## cassiterite (SnO2), +2.4% [001]/[110] shear strain
DFT-PBEsol results
lowest zone-center optical phonon frequency (negative if imaginary): 103.9 cm⁻¹

## Sc2O3 (P63/mmc), on the lattice of In2O3
DFT-PBEsol results
remark: doubtful: two programs disagree under PBEsol
lowest zone-center optical phonon frequency (negative if imaginary): -27.82 cm⁻¹

## BiAuS2 (R-3m)
r²SCAN+D4 results
lowest zone-center optical phonon frequency (negative if imaginary): 40.71 cm⁻¹
⟨ε_∞⟩: 8.780
direction-averaged n(0): 2.963

## γ-MoC (P-6m2), +3% isotropic strain within the (10-10) plane
DFT (LDA) results
lowest zone-center optical phonon frequency (negative if imaginary): 476.7 cm⁻¹

## Na3TeF (Pm-3m), -0.8% isotropic strain within the (001) plane
HSE12+SOC results
lowest zone-center optical phonon frequency (negative if imaginary): 110.2 cm⁻¹

## InAg2Bi (Pm), at 8 GPa
DFT (r2SCAN) results
lowest zone-center optical phonon frequency (negative if imaginary): 53.89 cm⁻¹

## Pb3Mo2Sb (Fmm2)
PET-OMat-S (machine-learned potential) results
lowest zone-center optical phonon frequency (negative if imaginary): 36.88 cm⁻¹

## InCuLaSr (F-43m)
PET-MAD-S 1.6 (machine-learned potential) results
lowest zone-center optical phonon frequency (negative if imaginary): 28.28 cm⁻¹

## kesterite-type ZnCu2GeS4, +1% isotropic strain within the (100) plane
DFT (r2SCAN) results
lowest zone-center optical phonon frequency (negative if imaginary): 80.93 cm⁻¹

## SnCoMn2 (F-43m), +2.4% [111] uniaxial strain
DFT-PBEsol results
remark: doubtful
lowest zone-center optical phonon frequency (negative if imaginary): 180.8 cm⁻¹

## alpha-ThSi2-type LaGe2
DFT-PBEsol results
lowest zone-center optical phonon frequency (negative if imaginary): 56.21 cm⁻¹

## RhMgRbCl6 (P312)
DFT-PBEsol results
lowest zone-center optical phonon frequency (negative if imaginary): 55.94 cm⁻¹
⟨ε_∞⟩: 3.167
direction-averaged n(0): 1.780
refractive index difference n_e − n_o: -0.205

## Nb2RuNi (P4/mmm)
DFT (r2SCAN) results
lowest zone-center optical phonon frequency (negative if imaginary): 125.2 cm⁻¹

## GeTe2 (P2_1/c), at 3 GPa
r²SCAN+D3(BJ) results
lowest zone-center optical phonon frequency (negative if imaginary): 32.73 cm⁻¹

## Hf2Ta2GeSi (P4mm)
hybrid DFT (HSE06) results
lowest zone-center optical phonon frequency (negative if imaginary): 24.22 cm⁻¹

## SnCu2 (Fm-3m)
WC results
lowest zone-center optical phonon frequency (negative if imaginary): 129.8 cm⁻¹

## B2Al4N5P (P3m1)
PET-OMat-S (machine-learned potential) results
lowest zone-center optical phonon frequency (negative if imaginary): -50.21 cm⁻¹

## Sn6CSi3 (R3m)
DFT (r2SCAN) results
remark: doubtful: this method may have relaxed the cell to another structure than the given one
lowest zone-center optical phonon frequency (negative if imaginary): 18.15 cm⁻¹

## Au2BaSiSe2Te2 (C2)
DFT (r2SCAN) results
lowest zone-center optical phonon frequency (negative if imaginary): 17.43 cm⁻¹

## Sr3Ba3P3ICl2 (Cm), -1.2% isotropic strain within the (001) plane
PET-OMat-S (machine-learned potential) results
lowest zone-center optical phonon frequency (negative if imaginary): 52.80 cm⁻¹

## YNiB2 (Amm2), at 2 GPa
DFT (r2SCAN) results
lowest zone-center optical phonon frequency (negative if imaginary): 149.2 cm⁻¹

## La2BaO2 (I4/mmm)
HISS results
lowest zone-center optical phonon frequency (negative if imaginary): 17.93 cm⁻¹

## CdSiBi2 (I-42d), -2% [100] uniaxial strain
PET-OMat-S (machine-learned potential) results
lowest zone-center optical phonon frequency (negative if imaginary): 10.69 cm⁻¹

## Ru2MoTi3 (Cmmm)
PET-OMat-S (machine-learned potential) results
lowest zone-center optical phonon frequency (negative if imaginary): 130.4 cm⁻¹

## Hf3B4 (Immm)
DFT-PBEsol results
lowest zone-center optical phonon frequency (negative if imaginary): 148.8 cm⁻¹

## Al3InP4 (Pmm2)
DFT-PBEsol results
lowest zone-center optical phonon frequency (negative if imaginary): 78.46 cm⁻¹

## K3Rb3TeS2Se3 (R3), -1.5% [1-100] uniaxial strain
hybrid DFT (HSE06) results
lowest zone-center optical phonon frequency (negative if imaginary): 42.07 cm⁻¹

## In2Al2NP3 (Pmm2), +3% uniaxial strain along [010], other dimensions held
PET-OMAD-S (machine-learned potential) results
lowest zone-center optical phonon frequency (negative if imaginary): 67.15 cm⁻¹

## Y3ZnN (Pmmm), using the MgY3N cell parameters
HSE12s results
lowest zone-center optical phonon frequency (negative if imaginary): 63.10 cm⁻¹

## SrP3 (C2/m)
MACE-MPA-0 (machine-learned potential) results
lowest zone-center optical phonon frequency (negative if imaginary): 71.23 cm⁻¹

## Ba2SeF2 (I4/mmm)
PET-MAD-S 1.6+D3(BJ) (machine-learned potential) results
lowest zone-center optical phonon frequency (negative if imaginary): 76.24 cm⁻¹
average κ_L at 300 K: 4.255 W/m-K
300 K lattice thermal conductivity (LTC) transverse to the c axis: 5.247 W/m-K
κ_L,c(300 K): 2.271 W/m-K
average lattice thermal conductivity of the isotopically pure crystal at 300 K: 4.305 W/m-K

## 1T-HfS2
rev-vdW-DF2 results
lowest zone-center optical phonon frequency (negative if imaginary): 148.1 cm⁻¹
average κ_L at 300 K: 12.39 W/m-K
300 K lattice thermal conductivity (LTC) transverse to the c axis: 16.97 W/m-K
κ_L,c(300 K): 3.240 W/m-K
average lattice thermal conductivity of the isotopically pure crystal at 300 K: 12.48 W/m-K